Computed values

Q: What does SevenNet-l3i5 (machine-learned potential) give for Li3NbTe3S in R3m?
A: The average volume per atom is 33 Å³/atom.